selenium-substituted ZnO in the wurtzite structure at an anion-site concentration of 2.08%, Zn₄₈O₄₇Se cell at its equilibrium lattice parameters; LDA (remark: not checked against measurements); c-axis longitudinal acoustic velocity with piezoelectric stiffening 6.50 km s⁻¹
wurtzite ZnO alloyed with Ca at 8.33% of the cation sites, (0001) film, -2% epitaxial strain, one Zn₄₄Ca₄O₄₈ SQS supercell; GGA-PBEsol (remark: not checked against measurements); c-axis longitudinal acoustic velocity with piezoelectric stiffening 6.56 km s⁻¹